Computed values

DEZn adsorbed on clean Ru(10-10) (non-dissociative adsorption, θ = 1.09 nm⁻²) was studied in r2SCAN+rVV10 (remark: at best metastable, as a reacted form is lower in r2SCAN+rVV10), where its surface deformation energy equals 0.22 eV, its molecular deformation energy on adsorption equals 1.14 eV, its interaction energy between the deformed adsorbate and the deformed surface equals -4.42 eV and its dispersion component of the adsorption energy from the nonlocal correlation functional equals -0.74 eV.

TSA/clean AlN(10-10) (non-dissociative adsorption, θ = 1.08 nm⁻²) was studied in r2SCAN+rVV10 (remark: at best metastable, as a reacted form is lower in r2SCAN+rVV10), where its surface deformation energy equals 0.07 eV, its molecular deformation energy on adsorption equals 0.20 eV, its interaction energy between the deformed adsorbate and the deformed surface equals -1.55 eV and its dispersion component of the adsorption energy from the nonlocal correlation functional equals -0.43 eV.

Zr(NMe2)4 adsorbed on bare α-quartz SiO2(0001), closed by siloxane bridges (non-dissociative adsorption, θ = 0.70 nm⁻²) was studied in r2SCAN+rVV10, where its surface deformation energy equals 0.01 eV, its molecular deformation energy on adsorption equals 0.09 eV, its interaction energy between the deformed adsorbate and the deformed surface equals -0.72 eV and its dispersion component of the adsorption energy from the nonlocal correlation functional equals -0.53 eV.

Me3Si-N(CH3)2 on the bare IrO<sub>2</sub>(110) surface (non-dissociative adsorption, θ = 0.83 nm⁻²) was studied in r2SCAN+rVV10 (remark: distant slab atoms move, so it may depend on the cell's size; the thin slab distorts; at best metastable, as a reacted form is lower in r2SCAN+rVV10), where its surface deformation energy equals 0.39 eV, its molecular deformation energy on adsorption equals 0.73 eV, its interaction energy between the deformed adsorbate and the deformed surface equals -4.07 eV and its dispersion component of the adsorption energy from the nonlocal correlation functional equals -0.79 eV.